DFT results

crystal, symmetry, case, method, remark, result
C2H4* + O* -> CH2CH* + OH* on Ir (211), -, -, optB88-vdW//rev-vdW-DF2, the same calculation in rev-vdW-DF2 missed its lab check, "E_TS − E_IS, with the reactants adsorbed separately as the initial state 1.79 eV"
"RuO4 adsorbed on 4H-SiC(0001), with one H on each top Si atom", -, "coverage 1.02 per nm², intact", r2SCAN+rVV10, "not checked against measurements; at best metastable, as a reacted form is lower in r2SCAN+rVV10", adsorption energy (negative if bound) -0.28 eV
rutile TiO2, P42/mnm, Ru_Ti, HSE06 hybrid DFT, a charge may not be stable, highest thermodynamically stable charge state 4 e
GaP, -, "C_P, growth conditions chosen to minimise the dopant's formation energy, chemical potentials of 0 eV (C) and -1.05 eV (P) referenced to the elements", r2SCAN with HSE06 band edges + a hydrogenic model with r2SCAN's band mass, not checked against measurements, "E_f(q = 0, E_F = E_VBM) 2.27 eV"
reaction GaH2Br(g) + e⁻ → GaHBr(g) + H⁻(g), -, -, ωB97M-V//ωB97X-D3(BJ), not checked against measurements, 0 K thermochemical threshold energy 2.51 eV
amorphous Al2O3 film surface with an areal OH density of 7.2/nm², -, "reaction Ru(tmm)(CO)3 → Ru(tmm)(CO)2* + CO (Ru(tmm)(CO)3 = tricarbonyl(trimethylenemethane)ruthenium) at a full inhibitor layer of ethanol (bound by EtOH + OH* → C2H5O* + H2O; 5.4 per nm²), cell footprint 1.11 nm², gas pressure set to 10 Pa", transition-state theory on r2SCAN+rVV10, "not checked against measurements; from a constrained structure, not a true saddle; one patch of a glass that a learned potential made; the slab has a lower form; with estimated vibrations", "log10 of the attempt frequency for reaction from the adsorbed state in s⁻¹ at 250 °C 13.4; log10 k_fwd (k_fwd in s⁻¹, adsorbed reactant) at 250 °C -32.9"
"silicon (100)-(2×1) surface, dimer dangling bonds each saturated by one H", -, "reaction Si-H* + ZrCl4 → Si-ZrCl3* + HCl (ligand exchange on a hydrogen-ended surface), 1.18 nm² supercell", transition-state theory on ωB97M-V//r2SCAN+rVV10 with a CCSD(T) cluster correction, not checked against measurements; the products lie above the transition state, "decadic logarithm of the rate per available site in 1/s, from the gas phase over the barrier, at 1 Torr and 100 °C -14.4; decadic logarithm of the rate per available site in 1/s, from the gas phase over the barrier, at 1 Torr and 200 °C -10.9; decadic logarithm of the rate per available site in 1/s, from the gas phase over the barrier, at 1 Torr and 300 °C -8.6; decadic logarithm of the rate per available site in 1/s, from the gas phase over the barrier, at 1 Torr and 400 °C -7.0; lg(k/s⁻¹), adsorbed state → TS, at 100 °C -10.1; lg(k/s⁻¹), adsorbed state → TS, at 200 °C -5.1"
gaseous WCl, -, name: tungsten monochloride, ωB97M-V//ωB97X-D3(BJ), -, "E(cation, optimized) − E(cation, neutral geometry) -0.17 eV; E(anion, optimized) − E(anion, neutral geometry) -0.04 eV"
gaseous Ru(cod)(CO)3, -, "10 Pa in 100 Pa of N2, cod: 1,5-cyclooctadiene", unimolecular rate theory on ωB97M(2)//PBE0-D3(BJ), the same calculation in ωB97M-V missed its lab check on main-group rates; faster routes may be missing, "log k upper limit (base 10, k in s⁻¹) for total one-step unimolecular decomposition at 100 °C -2.0; log k upper limit (base 10, k in s⁻¹) for total one-step unimolecular decomposition at 200 °C 2.2; log k upper limit (base 10, k in s⁻¹) for total one-step unimolecular decomposition at 300 °C 5.0; log k upper limit (base 10, k in s⁻¹) for total one-step unimolecular decomposition at 400 °C 6.4; temperature at which the maximum estimate of the total one-step unimolecular dissociation rate reaches 0.01 s⁻¹ 100 °C"
free-standing (011) slab of nonpolar orthorhombic (Pbcn) Hf0.5Zr0.5O2 with 5 cation layers, -, "indices based on a 4.9 × 5.7 × 5.2 Å unit cell, layered Hf/Zr ordering, bare surfaces", r2SCAN+rVV10, not checked against measurements; it may have no barrier to the lower form; only metastable, magnitude of the in-plane cation–anion polar displacement at the film center 0.051 Å; size of the out-of-plane polar shift between the cation and anion sublattices in the middle of the film 0.014 Å
"amorphous multicomponent oxide with In, Ga and Zn cations in a mole ratio of 4:1:1", -, "In atom (bonded to 6 O at 2.05 to 2.26 Å), defect-free quenched configuration #3", HSE06 on r2SCAN geometries, "such values missed their lab check, which had only other elements; a learned potential made the glass", ¹¹⁵In quadrupolar coupling constant C_Q -131 MHz
amorphous SiO2 with 4.1 OH per nm², -, "reaction O-H* + Hf(MeCp)2Me2 → O-Hf(MeCp)2Me* + CH4 (Hf(MeCp)2Me2 = dimethylbis(methylcyclopentadienyl)hafnium) at a full inhibitor layer of bis(dimethylamino)dimethylsilane (bound by SiMe2(NMe2)2 + H* → SiC4H12N* + C2H7N; 2.1 per nm²), less one molecule per cell,, 1.45 nm² cell", rev-vdW-DF2//r2SCAN+rVV10, not checked against measurements; one patch of a glass that a learned potential made; the reference layer relaxed to a lower form; the slab has a lower form, "transition-state energy relative to the separated reactants 0.10 eV; E_a from the adsorbed state 0.90 eV; ΔE‡ shift of the TS level by the inhibitor (inhibited − uninhibited, best site on each) 0.55 eV; ΔE, separated reactants → adsorbed products -1.83 eV; energy of the separated products relative to the separated reactants -1.95 eV"
a free-standing (11-20) film of 16 cation layers cut from wurtzite (P63mc) AlN, -, bare, r2SCAN+rVV10, not checked against measurements, "avg. bond length (cation layer no. 7 from the surface, top/bottom avg.) 1.888 Å; avg. bond length (cation layer no. 8 from the surface, top/bottom avg.) 1.888 Å"
gas-phase dissociation Si(CH2Ph)F3 → Si(CH2Ph)F2 + F, -, -, B2GP-PLYP-D3(BJ)//ωB97X-D3(BJ), not checked against measurements, bond dissociation energy D_0 6.95 eV
monoclinic HfO2, P21/c, "Hf_i, total magnetic moment 0 μB for q = +2 and 1 μB for q = +1", DD-r2SCAN, a lower electronic state was found; such values missed their lab check, "E_em for electron capture at q = +2 (vertical, if radiative) 1.02 eV; vertical optical ionization energy, electron to the conduction band, initial charge state +1 2.69 eV"
"single Al vacancy on Al2La(331) (C15 phase, La termination)", -, "non-reconstructed surface, lowest-γ termination", DFT (PBEsol), not checked against measurements; this ideal face wouldn't be stable in equilibrium, "E_f,eff (300 °C, stoichiometric bulk reference) 0.46 eV"